Calculated properties

formula & space group & case & theory & remark & result \\
\hline
triclinic ordered Hf₀.₅Zr₀.₅O₂ & P-1 & Cu incorporated on the Hf sublattice, chemically ordered alloy & DD-RSH-CAM & - & dNN(Cu–O) at q = +3 1.83 Å; off-center displacement of Cu (charge state +3) 0.64 Å; dNN(Cu–O) at q = +1 1.82 Å; off-center displacement of Cu (charge state +1) 0.77 Å; dNN(Cu–O) at q = -2 1.91 Å; off-center displacement of Cu (charge state -2) 0.64 Å \\
dissociative attachment process e + MoOCl(NH₂) → Cl⁻ + MoO(NH₂) in the gas phase & - & - & r2SCAN-D4//ωB97X-D3(BJ) & not checked against measurements; a ground state's spin is unsure & 0 K thermochemical threshold energy 0.88 eV \\
H/Si₀.₅Ge₀.₅(100)-(2×1) at a coverage of one H on each dimer atom & - & etch step (*Ge)2(*SiH)GeH + Cl(g) → (*Ge)2(*SiH)Ge• + HCl(g) (Cl• taking H), 1.22 nm² slab model & r2SCAN+rVV10 & not checked against measurements; one random arrangement of the alloy & E_des of the gaseous product 0.23 eV \\
initially bare Au(100), after adsorbing 3.0 Br per nm² & - & reaction HBr(g) → Br(surface) + 1/2 H2(g), 1.34 nm² cell & r2SCAN+rVV10 & this method missed its lab check & average reaction energy from zero to this coverage -1.05 eV \\
reaction Cu(dmap)2(g) + H2(g) → Cu(s) + 2 Hdmap(g) & - & Hdmap: 1-dimethylamino-2-propanol, dmap: 1-dimethylamino-2-propoxide & RPBE//rev-vdW-DF2 & this method missed its lab check, putting depositions too far uphill & ΔEel for the reaction -1.83 eV; ΔG_rxn (200 °C, each gas at 1 bar) -1.96 eV; ΔG_rxn (300 °C, each gas at 1 bar) -2.03 eV; ΔG_rxn (400 °C, each gas at 1 bar) -2.09 eV \\
substrate-free ZrO₂ film 6 cation layers thick, cut parallel to the (-111) plane of the monoclinic P21/c crystal & - & 2-by-1 cell, both faces clean & LDA on r2SCAN+rVV10 geometries & not checked against measurements & specific surface energy (mean of both faces) 1.29 J/m²; energy difference E − Em (m: bulk monoclinic P21/c phase) 298.6 meV per cation; abs. face-to-face vacuum-level offset 0.00 eV \\
NH₃-assisted Si-O hydrolysis step in aqueous etching of SiO₂ (modeled by the Si(OH)₂F-OSiH₃ cluster) & - & 3 extra explicit H2O, [etchant] = 1 M, associative pathway & ωB97M-V/C-PCM//B3LYP-D4 & this method missed its lab check & Gibbs free energy of the reactant complex relative to the separated reactants at 25 °C 15.0 kJ mol⁻¹; ΔG at 25 °C from the separated reactants to the first transition state (Si–O bond formation with hydrogen transfer) 42.3 kJ mol⁻¹; ΔG of the adduct intermediate with respect to the separate reactants at 25 °C 9.0 kJ mol⁻¹; ΔG of TS2 vs. separated reactants (Si–O cleavage, 25 °C) 51.6 kJ mol⁻¹; relative free energy of the product complex (PC) at 25 °C, with the sum of the isolated reactants set to zero 20.5 kJ mol⁻¹ \\
moly disilicide & - & (2 1 -1) surface plane, C11b structure, unreconstructed, vicinal to (110), second lowest-energy edge termination in PBEsol at midway chemical potentials, whose least coordinated atom is Si with 5 neighbours, with 1 more Si atom per period than the crystal and its terraces would have & RPBE on rescaled PBEsol geometries & not checked against measurements & vacuum work function 4.90 eV \\
the transition state of the gas-phase reaction Si(OCH3)3(CH2CH2CH3) + SiF(OSiH3)3 → SiF(OCH3)2(CH2CH2CH3) + Si(OCH3)(OSiH3)3 & - & singlet path; second reactant: a molecular model of a fluoride; surface modeled: silica & ωB97X-D3(BJ) & - & imaginary-mode wavenumber (magnitude) 60 cm⁻¹; Σq_Hirshfeld (atoms of reactant 1) 0.09 e \\
Ruddlesden-Popper phase Ba₃Ti₂O₇ & - & (001) film at +2% biaxial strain, space group Fmm2, the ideal Ruddlesden-Popper cell's axes a ≤ b & LDA & not checked against measurements; the cell is polar, so this may be a frozen ferroelectric's response & P_ionic from formal oxidation states 17.8 μC cm⁻² \\
ZnInGaO4 & R3m & Si on In's site, ordered model, charge +1, no free-carrier scattering, 1e20 defects/cm³, 300 K, relaxation-time approximation & PBEsol (partly with r2SCAN force constants) + T-matrix and Boltzmann transport & the same calculation in r2SCAN missed its lab check on dopants that give free carriers; the defect's scattering is probably a little low; the real, disordered material conducts heat much less well & vibrational frequency below which modes carry 50% of the phonon heat flux 1.5 THz; phonon MFP at 50% thermal conductivity accumulation 220 nm \\
polar Pca2₁ HfO₂ containing Lu on 6.25% of cation sites together with compensating O-site vacancies on 1.56% of O sites & - & (001) film with εxx = εyy = 0% in the film plane, one quasirandom Hf₃₀Lu₂O₆₃ supercell, monodomain, index 1 for the long axis, index 3 for the polarization direction relative to fluorite & r2SCAN+rVV10 & not checked against measurements & C44 92 GPa; C55 89 GPa; C66 127 GPa \\